Calculations on Y2SbAs (space group P63/mmc) with r²SCAN+rVV10 yield a shortest Y–As distance of 2.92 Å and a shortest Y–Sb distance of 3.10 Å.
Calculations on SrMgPt2Al (space group I-4m2) with r2SCAN yield a shortest Mg–Pt distance of 2.59 Å, a shortest Pt–Al distance of 2.59 Å and a shortest Sr–Pt distance of 3.29 Å.
Calculations on C4H8CdO6 (space group P21/c) with r²SCAN+rVV10 yield a shortest H–O distance of 0.97 Å, a shortest H–C distance of 1.09 Å, a shortest C–O distance of 1.25 Å and a shortest Cd–O distance of 2.25 Å.
With r²SCAN+rVV10, we obtain for C16H18O2S (space group P21) a shortest C–H distance of 1.08 Å, a shortest C–O distance of 1.36 Å, a NN C–C separation of 1.38 Å and a shortest C–S distance of 1.77 Å.
Calculations on MnAm6Ge2S14 (space group P3) with r2SCAN yield a shortest Ge–S distance of 2.18 Å, a shortest Mn–S distance of 2.47 Å and a shortest Am–S distance of 2.76 Å.
Calculations on Rb2Co(SO4)2·6H2O (space group P21/c) with r²SCAN+U yield a shortest H–O distance of 0.98 Å, a shortest S–O distance of 1.48 Å, a shortest Co–O distance of 2.06 Å and a shortest Rb–O distance of 2.86 Å.
Calculations on Li2YBiS4 (space group P2/m) with r2SCAN yield a shortest Li–S distance of 2.71 Å, a shortest Y–S distance of 2.75 Å and a shortest Bi–S distance of 2.80 Å.
Calculations on Ra2CuO3 (space group Immm) with r²SCAN+U yield a shortest Cu–O distance of 1.93 Å and a shortest Ra–O distance of 2.77 Å.
Calculations on LaYCo2Ge2C (space group Cm) with r2SCAN yield a shortest Co–C distance of 1.77 Å, a shortest Co–Ge distance of 2.37 Å, a shortest Y–C distance of 2.59 Å and a shortest La–C distance of 2.74 Å.
Calculations on Zr5CoRu4 (space group P4/mmm) with r2SCAN yield a shortest Zr–Co distance of 2.80 Å and a shortest Zr–Ru distance of 2.81 Å.
Calculations on Au14GaSb (space group Amm2) with r2SCAN yield a shortest Au–Ga distance of 2.56 Å, a NN Au–Au separation of 2.82 Å and a shortest Au–Sb distance of 2.85 Å.
With r²SCAN+rVV10, we obtain for NaIn4I5 (space group I4/m) a shortest Na–I distance of 3.17 Å and a shortest In–I distance of 3.33 Å.